First-principles data

1. P6_3/mmc Mg(0001) grown on P-3m1 La2O3(0001): r²SCAN+rVV10 shortest distance across 2.05 Å, interface dipole 1.40 eV
2. Pm-3m VIr3(100) grown on Pm-3m SrTiO3(110), lattice match 3: r²SCAN+rVV10 shortest distance across 1.94 Å, interface dipole 1.18 eV
3. Mn3Sr on amorphous HfO2: r2SCAN (remark: a learned potential made the glass) work function of the parted electrode 2.66 eV, unrelaxed work of separation 2.34 J/m²
4. film of Fm-3m Pd(100) on Pmc2_1 InGaN2(010) [wurtzite (10-10)], lattice match 2: r²SCAN+rVV10 with HSE06 band edges (remark: this method failed a lab check: a barrier's change between two metals on one substrate) electron barrier 0.521 eV, hole barrier 1.07 eV
5. P6_3/mmc GaS(0001)/Fm-3m MgO(100) heterojunction: r²SCAN+rVV10 with HSE06 band edges valence offset (film less substrate) 0.127 eV, conduction offset (film less substrate) -4.29 eV
6. P4/nmm Bi2OS2(001)/Pm-3m SrTiO3(100) heterojunction, lattice match 2: r²SCAN+rVV10 with HSE06 band edges valence offset (film less substrate) 1.62 eV, conduction offset (film less substrate) -0.776 eV
7. Cm InGa3N4(010) [wurtzite (11-20)] grown on I-42d ZnSiAs2(100): r²SCAN+rVV10 work of separation 1.15 J/m², shortest distance across 1.79 Å, interface dipole -0.701 eV
8. Pmn21 Cu2ZnSiS4(110) on I41/amd HfSiO4(110): r²SCAN+rVV10 work of separation 0.533 J/m², shortest distance across 2.04 Å, interface dipole 0.199 eV
9. Pnma SnSe(100) grown on I4_1/amd YVO4(110): r²SCAN+rVV10 work of separation 0.320 J/m², shortest distance across 2.76 Å, interface dipole -0.217 eV
10. BaTaO3 (Pm-3m): r2SCAN density 8.88 g/cm³, energy above competing phases 39 meV/atom, cohesive energy 6.82 eV/atom, states at Fermi level 0.23 per eV per atom
11. R-3m Bi2Se3(0001) grown on P6_3/mmc MoS2(0001): r²SCAN+rVV10 work of separation 0.261 J/m², shortest distance across 3.31 Å, interface dipole -0.0475 eV
12. P6/mmm ScB2(10-11) on R-3c Ga2O3(10-11), fit 3: r²SCAN+rVV10 (remark: this method failed a lab check: work of separation) work of separation 2.78 J/m²
13. 2D heterostructure W0.5Mo0.5S2/WSeS: r²SCAN+rVV10 with HSE06 band edges electron barrier from the lower sheet into the upper 0.00400 eV
14. R-3m NaErS2(0001)/P2_1/c La2SiO5(100) heterojunction: r²SCAN+rVV10 with HSE06 band edges (remark: 4f levels left out) valence offset (film less substrate) 1.87 eV, conduction offset (film less substrate) -1.24 eV
15. Sc(0001) on top of CaF2(111) (fluorite structure): r²SCAN+rVV10 (remark: this method failed a lab check: a work of adhesion's change between two substrates) work of separation 0.770 J/m², work of adhesion (at most twice the metal's surface energy) 0.771 J/m², contact angle 119 degrees
16. P6/mmm ThNi2(0001) grown on R-3c AlF3(01-12): r²SCAN+rVV10 (remark: this method failed a lab check: work of separation) work of separation 1.06 J/m²
17. P4/nmm WO3(001) on P-3m1 BaMg2As2(0001): r²SCAN+rVV10 work of separation 0.855 J/m², shortest distance across 1.86 Å, interface dipole 1.93 eV
18. Im-3m Nb(110) on P-1 Ca2V2O7(001): r²SCAN+rVV10 shortest distance across 2.06 Å, interface dipole -0.729 eV
19. Ba2 Hf1 O4 (I4/mmm, #139): DD-r²SCANH with spin-orbit coupling excess of the least direct gap over the band gap by DD-r2SCANH 0.14 eV
20. Fd-3m YIr2(100) on P63/mmc Mg(10-10), fit 3: r²SCAN+rVV10 work of separation 2.99 J/m², shortest distance across 2.64 Å, contact potential 1.19 eV
21. P-1 HfZrO4(001) [baddeleyite (001)] on Pmc21 ScAlN2(010) [wurtzite (10-10)]: r²SCAN+rVV10 with HSE06 band edges valence offset (film less substrate) -2.02 eV, conduction offset (film less substrate) -0.860 eV
22. Fm-3m Cs2ZrCl6(100) grown on I-42m Cu2WS4(001): r²SCAN+rVV10 work of separation 0.169 J/m², shortest distance across 3.59 Å, interface dipole -0.164 eV
23. Au(001) on top of HfO2(101) (tetragonal zirconia structure): r²SCAN+rVV10 (remark: this method failed a lab check: a work of adhesion's change between two substrates) work of separation 0.810 J/m², work of adhesion (at most twice the metal's surface energy) 0.815 J/m², contact angle 115 degrees
24. Fm-3m Au(100) grown on Fm-3m LiF(100), lattice match 2: r²SCAN+rVV10 (remark: this method failed a lab check: work of separation) work of separation 0.413 J/m²
25. P6_3/mmc InGaO3(11-20) grown on Fm-3m MgO(100): r²SCAN+rVV10 work of separation 1.05 J/m², shortest distance across 2.19 Å, interface dipole 0.681 eV
26. Ga2 Ge1 O5 (Pnnm, #58), (110) face: r2SCAN surface energy 0.6 J/m2
27. β-Ga1.5In0.5O3/β-Al0.25In0.25Ga1.5O3 heterojunction on β-Al0.25In0.25Ga1.5O3(−201): a dielectric-dependent hybrid + spin-orbit coupling (remark: this method failed a lab check: barrier for holes) hole barrier from the first layer into the second 0.157 eV
28. V on top of In2AsP(110): r²SCAN with HSE06 band edges (remark: this method failed a lab check: a barrier's change between two contacts on one III–V crystal; this method failed a lab check: a barrier's change between two nitrides or other such compounds on Si or Ge) electron barrier -0.0310 eV, hole barrier 0.782 eV
29. Fm-3m Al(110) on C2/c V2Se9(110): r²SCAN+rVV10 with HSE06 band edges (remark: this method failed a lab check: a barrier's change between two metals on one substrate) electron barrier 0.723 eV, hole barrier 0.811 eV
30. 2D heterostructure PtSe2/GaSe: r²SCAN+rVV10 binding energy 13.2 meV/Å², spacing 3.54 Å, interface dipole 0.109 eV
31. P6_3mc PbI2(0001) [4H polytype]/P-42_1m BaTe3(101) heterojunction: r²SCAN+rVV10 with HSE06 band edges valence offset (film less substrate) -0.887 eV, conduction offset (film less substrate) -0.0704 eV
32. Fm-3m CdF2(111) on P-3m1 TiS2(0001): r²SCAN+rVV10 with HSE06 band edges valence offset (film less substrate) -2.83 eV, conduction offset (film less substrate) 1.78 eV